formula, space group, case, theory, remark, result
β-Si3N4(0001) with 6.0 NH2 and 6.0 NH per nm², -, "band of the N-H stretch of weakly hydrogen-bonded NH bonded to Hf and Si (one mode per cell) at the reacting site after the step N-H* + Hf(NMe2)4 → N-Hf(NMe2)3* + HNMe2, 1.5 nm² cell", r2SCAN+rVV10, not checked against measurements; the product may have lower forms, IR intensity per cell from the dynamic dipole normal to the surface 4.2 km/mol
amorphous Al2O3 bearing 7.2 fluorine atoms per square nanometer, -, "N atom (bonded to N and O) of intact adsorbed N2O, 0.90 nm⁻² coverage", r2SCAN on r2SCAN+rVV10 geometries, "one small patch, and a learned potential made the glass; the surface is metastable, as it has a lower form", net Bader charge of the nitrogen atom in the ground state -0.11 e
glassy InGaZnO4, -, "In atom (bonded to 6 O at 2.06 to 2.36 Å), defect-free quenched configuration #8", r²SCAN, "such values missed their lab check, which had only other elements; a learned potential made the glass", ¹¹⁵In nuclear quadrupole coupling constant (C_Q) -294 MHz; asymmetry ηQ of the quadrupole coupling tensor 0.17
amorphous SiOCN with 11% H (modelled as Si40O40N18C10H14), -, "reaction Si-N + H2O → Si-OH + H-N of one molecule with one Si-N bond, at one 1.72 Å bond picked as typical, with the attacked Si bonded to 2 O and 2 N, and the leaving N to 3 Si at angles of 122° and 127° to the bond", r2SCAN+rVV10, not checked against measurements; the glass is a bond-switching model, insertion energy of the intact molecule from the gas phase to a site beside the bond in the empty glass -0.40 eV
amorphous 4:2:3 indium-gallium-zinc oxide, -, "O atom (bonded to 3 In and 1 Zn; 3.64 Å from the defect) at an O vacancy holding two H (charge +2; as one H on metal and a hydroxyl; the missing O was bonded to 3 In; nearest metals In at 2.1 Å, In at 2.5 Å, Zn at 2.8 Å, In at 2.9 Å and Zn at 3.4 Å)", r²SCAN, such values missed their lab check; a learned potential made the glass, ¹⁷O quadrupolar coupling constant C_Q 1.85 MHz; asymmetry ηQ of the quadrupole coupling tensor 0.52
an isolated pair of neutral Te and Lu atoms, -, "lowest electronic state found, relative to the separate atoms", scalar-relativistic PBE0, not checked against measurements, interaction energy at a separation of 0.4 Å 8116.6 eV; interaction energy at a separation of 0.45 Å 5575.4 eV; interaction energy at a separation of 0.5 Å 3949.2 eV; interaction energy at a separation of 0.6 Å 2138.7 eV; interaction energy at a separation of 0.7 Å 1221.4 eV; interaction energy at a separation of 0.8 Å 719.1 eV
the gas-phase dissociation Se(vinyl) → Se + C2H3, -, -, PBE0-D3(BJ)//ωB97X-D3(BJ), not checked against measurements, bond dissociation energy at 0 K 3.27 eV
HCOOH* dissociation to COOH* + H* on F/Mo(110) with 10.7 F atoms/nm², -, 1.12 nm² surface supercell, RPBE//rev-vdW-DF2, "the layer rearranges into a higher form than its reference, and a lower one may exist; the layer has a lower arrangement that the search missed; the barrier may be too high, as the path starts above the reactants' lowest state", reaction barrier measured from the adsorbed reactant 0.41 eV; reverse Ea relative to isolated adsorbed products 1.18 eV
amorphous 2:1:1 indium-gallium-zinc oxide, -, "O atom (bonded to 1 In, 1 Ga and 2 Zn; to 1 In, 1 Ga and 1 Zn without the defect; 3.23 Å from the defect) at an O vacancy holding one H (charge -1; as H on metal; the missing O was bonded to 1 In, 1 Ga and 1 Zn; nearest metals Zn at 1.9 Å, In at 2.2 Å, Ga at 2.4 Å, Ga at 3.0 Å and Ga at 3.4 Å)", r²SCAN, "not checked against measurements; a learned potential made the glass; metals trap two of the electrons, and in HSE06 such forms are almost never as stable as charge +1; includes a lasting rearrangement of the glass; without the cell's charged background, about 0.2 eV higher per unit of positive charge; with the core hole its sign may differ", "O 1s binding energy shift in the initial-state approximation, relative to the O mean in the pristine film -0.47 eV; change in the atom's initial-state O 1s binding energy on introducing the defect 0.06 eV"
ring opening of adsorbed cyclo[CH(O)CHCHCHCH] to CHCHCHCHCHO* on Ru(0001), -, -, harmonic transition-state theory on optB88-vdW//rev-vdW-DF2, the same calculation in rev-vdW-DF2 missed its lab check on barriers, "200 °C forward rate constant, log10(k/s⁻¹) 6.2; 300 °C forward rate constant, log10(k/s⁻¹) 7.4; 400 °C forward rate constant, log10(k/s⁻¹) 8.3; log10 of the reverse rate constant in s⁻¹ at 300 °C 2.3"
H/Ge(001)-(2×1), -, "band of the antisymmetric Ge-H stretch of GeH2 bonded to two Ge (2 modes per cell) at the reacting site before the step H* + H* → H2(g) (with both atoms from the first of two neighbouring top atoms that aren't dimerised (GeH-H and GeH-H); each site atom also has an outer H), 2.6 nm² supercell", GGA-PBEsol, "not checked against measurements; rough, from few k-points", "infrared intensity per cell, sum of the two in-plane polarizations 460 km/mol"
Al3Sc, Pm-3m, Sc vacancy, r²SCAN, -, "ΔV_rel, 108-site supercell -6.2 Å3"
wurtzite AlN with Mg on 16.7% of the cation sites and Hf on 16.7% of the cation sites, -, "(0001) film at 0% biaxial strain, one quasi-random Al32Mg8Hf8N48 cell, single domain", GGA-PBEsol, not checked against measurements, C11 292 GPa; C12 136 GPa; C13 120 GPa; C33 209 GPa; C44 92 GPa
an adlayer of CH2CHCHCH2 on Rh(211), -, 1.07 nm² cell, r2SCAN+rVV10//rev-vdW-DF2, the slab's lower magnetic state isn't used, mean adsorption energy per adsorbate at 0.9 per nm² (negative values mean binding) -3.28 eV; mean adsorption energy per adsorbate at 1.9 per nm² (negative values mean binding) -3.22 eV; mean adsorption energy per adsorbate at 2.8 per nm² (negative values mean binding) -2.82 eV; mean adsorption energy per adsorbate at 3.7 per nm² (negative values mean binding) -2.57 eV
α-cristobalite SiO2(101) with 4.9 single silanols per nm², -, "C atom (in C7H11Ru; bonded to 3 C and Ru; one of 2 alike) of the adsorbed product of the step O-H* + Ru(EtCp)(dmpd) → O-Ru(dmpd)* + EtCpH (dmpd = 2,4-dimethylpentadienyl), coverage 0.61 per nm²", HSE06 ΔSCF on r2SCAN+rVV10 geometries, not checked against measurements; the product may have lower forms, "core-level C 1s binding-energy shift (relative to C bonded to 3 C and Ru in gaseous Ru(EtCp)(dmpd), 1.42, 1.43, 1.50 and 2.23 Å from its heavy neighbours) 0.62 eV"
free pair of neutral argon and nickel atoms, -, "lowest state found, positive when the dipole vector (− to +) points toward Ni", scalar-relativistic r2SCAN, -, μ at 1.8 Å separation -0.61 D; μ at 2 Å separation -2.72 D; μ at 2.2 Å separation -2.44 D; μ at 2.4 Å separation -2.06 D; μ at 2.6 Å separation -1.64 D; μ at 2.8 Å separation -1.25 D